{"compound": "Al9TiTa2", "space_group": "Fmmm", "method": "r2SCAN", "density of states within about 0.4 eV of the Fermi energy [states/eV per atom]": 0.251}
{"compound": "AgMgS2O6", "space_group": "C2/m", "method": "LDA", "density of states within about 0.4 eV of the Fermi energy [states/eV per atom]": 0.252}